Within scalar-relativistic ωB97M-V, an isolated neutral Te–Ba atom pair (head-on approach along the lowest potential curve found, at the stated c.m. energy) (remark: not checked against measurements) is found to have a distance of closest approach at 1 eV of 2.255 Å, a distance of closest approach at 3 eV of 2.163 Å, a distance of closest approach at 10 eV of 1.963 Å, a distance of closest approach at 30 eV of 1.683 Å, a distance of closest approach at 100 eV of 1.333 Å and a distance of closest approach at 300 eV of 1.030 Å. Within HSE06 on r2SCAN+rVV10 geometries, wurtzite AlN with Mg on 16.7% of the cation sites and Zr on 16.7% of the cation sites ((0001) film at -3% biaxial strain, one quasi-random Al32Mg8Zr8N48 cell) (remark: this method missed its lab check) is found to have a computed electronic band gap (counting any defect levels) of 3.2 eV. Within transition-state theory on RPBE//r2SCAN+rVV10, the etch step (*O)2SiF2 + HCl(g) → (*O)SiClF2 + *OH (HCl breaking the Si-O back bond) on OH-covered amorphous SiO<sub>2</sub> (4.1 nm⁻²) (initial Si site coordination: 2 F at 1.58/1.58 Å + 2 O at 1.59/1.61 Å, A<sub>cell</sub> = 1.45 nm²) (remark: r2SCAN+rVV10 missed its lab check on barriers; one patch of a glass that a learned potential made; one site of one small amorphous model; the reference surface relaxed to a lower form; the surface is metastable, as it has a lower form) is found to have a log10(rate/s⁻¹) per free site, from the gas at 1 Torr and 25 °C of -24.5, a log10(rate/s⁻¹) per free site, from the gas at 1 Torr and 250 °C of -13.0 and a log10(rate/s⁻¹) per free site, from the gas at 1 Torr and 600 °C of -6.9. Within r²SCAN, wurtzite Al<sub>0.67</sub>Sc<sub>0.33</sub>N with Zn on 12.5% of the cation sites and compensating vacancies on 4.17% of the N sites (0 GPa, Al<sub>26</sub>Sc<sub>16</sub>Zn<sub>6</sub>N<sub>46</sub> quasirandom supercell, single configuration, one polar domain) (remark: not checked against measurements) is found to have a piezoelectric tensor element e33 of 2.45 C/m2, a piezoelectric tensor element e31 of -0.56 C/m2, a piezoelectric tensor element e15 of -0.23 C/m2 and a thin-film piezoelectric stress constant e31,f (clamped) of -2.13 C/m2. the gas-phase reaction Sb(vinyl)3 → SbH(vinyl)2 + C2H2 was studied in transition-state theory on PBE0-D3(BJ) (remark: not checked against measurements), where its log10(k∞/s⁻¹) at 200 °C equals -19.1, its log10(k∞/s⁻¹) at 300 °C equals -13.3 and its log10(k∞/s⁻¹) at 400 °C equals -9.2. The coherent twin boundary with (111) as the twin plane in Ru in No. 225 was studied in LDA on r2SCAN geometries (remark: not checked against measurements), where its planar fault energy equals -244 mJ/m². Within HSE06, the boron-boron pair (B<sub>Si</sub>–B<sub>C</sub>) in 4H-SiC (ground-state configuration in each charge state) (remark: not checked against measurements) is found to have an acceptor level (-/0) above E<sub>v</sub> of 1.46 eV, a rate of change with pressure of E<sub>T</sub> − E<sub>V</sub> for the (0/-1) level of -7 meV/GPa and a pressure dependence of the (0/-1) level depth below E<sub>C</sub>, d(E<sub>C</sub> − E<sub>T</sub>)/dP of 10 meV/GPa. the gas-phase silylation SiH3N(CH3)2 + Si2H6 → CH3N(CH3)SiH2SiH3 + SiH4 was studied in transition-state theory with Eckart tunneling on ωB97M-V//ωB97X-D3(BJ) (remark: not checked against measurements), where its decadic logarithm of the fraction of reactive collisions in the infinite-pressure limit at 100 °C equals -37.7, its decadic logarithm of the fraction of reactive collisions in the infinite-pressure limit at 200 °C equals -31.0, its decadic logarithm of the fraction of reactive collisions in the infinite-pressure limit at 300 °C equals -26.6 and its decadic logarithm of the fraction of reactive collisions in the infinite-pressure limit at 400 °C equals -23.6. CsCl-type NiAl(110) with one adsorbed Ti atom per cell (93 Å² surface cell) was studied in r2SCAN + Boltzmann transport (remark: this method missed its lab check on pure metals), where its diffuse scattering fraction 1 - p (0 for specular scattering) equals 0.552, its Δρ·d per surface, thick-film limit, averaged over current directions equals 7.64 μΩ cm nm, its one surface's contribution to (ρ − ρ<sub>0</sub>)d in a thick film with current along [001] equals 6.02 μΩ cm nm, its one surface's contribution to (ρ − ρ<sub>0</sub>)d in a thick film with current along [1-10] equals 9.26 μΩ cm nm, its diffuse surface scattering cross section per defect equals 32.2 Å² and its defect contribution to resistivity times film thickness, relative to the clean surface and normalized to 1 defect/nm² equals 4.46 μΩ cm nm. Within LDA, perovskite-type CaHfO<sub>3</sub> ((111) layer biaxially strained by +2%, P21/c space group, pseudocubic axes a, b, c sorted from shortest to longest) (remark: the same calculation in PBEsol on the r2SCAN+rVV10 structure missed its lab check) is found to have an ε<sub>∞</sub>,aa of 4.49, a clamped-ion permittivity along the b axis of 4.49 and an optical-frequency dielectric constant for E ∥ c of 4.43. polar o-ZrO<sub>2</sub> with 6.25% of the cations replaced by Gd and 1.56% of the O sites left vacant as compensation ((001)-oriented film at +2% biaxial strain, single Zr<sub>30</sub>Gd<sub>2</sub>O<sub>63</sub> special quasirandom structure) was studied in HSE06 on r2SCAN+rVV10 geometries (remark: not checked against measurements; 4f levels left out), where its computed electronic band gap (counting any defect levels) equals 5.0 eV. Within r²SCAN, ZrO<sub>2</sub> in space group Pca2₁ (No. 29) (biaxial strain -1% in the (001) film plane, domain-wall-free switching along the path that swaps polar and spacer layers) (remark: the same calculation in r2SCAN+rVV10 missed its lab check; real films switch at far lower fields) is found to have an ideal coercive field from the steepest point of the switching energy profile, forward of 10.7 MV/cm and an E<sub>c</sub> (intrinsic, max. path slope, backward) of 10.7 MV/cm.